DFT results

Crystal	Symmetry	Method	Computed band gap [eV]
CaMnCr4Se8	F-43m	HSE06	1.35